Computed values

1. LaTi2BiO6 in R32: SCAN DOS near E_F (about ±0.2 eV) 0.392 states/eV per atom
2. CaMoS2Cl in I-4m2: LDA DOS near E_F (about ±0.2 eV) 0.562 states/eV per atom
3. In2NP in P-4m2: vdW-DF-C09 elastic stiffness coefficient c44 40.14 GPa, Poisson's ratio (Voigt–Reuss–Hill average) 0.329, empirically estimated Vickers hardness 4.948 GPa, isotropic aggregate V_P 4.814 km/s, transverse elastic wave velocity in the polycrystal 2.432 km/s, θ_D from the mean sound velocity 296.2 K
4. W4N3 in I4/mmm, at 8 GPa: r2SCAN DOS near E_F (about ±0.2 eV) 0.686 states/eV per atom
5. BiSb in Fm-3m: rSCAN E_form 0.06 eV atom⁻¹
6. TaZr2N3 in I4/mmm, uniaxial [100] strain of +4.5%, laterally clamped: PET-MAD-S 1.6 (machine-learned potential) strain energy 25.76 meV per atom, axial stress under uniaxial loading (tensile positive) 15.01 GPa
7. BiTaSe4 in I41/amd: PBE energy relative to the Cmmm phase -117.7 meV per atom
8. rock-salt VN: r2SCAN E_form -1.18 eV atom⁻¹; vs experimental value: formation enthalpy = -52 kcal/mol, or -1.13 eV/atom (298 K)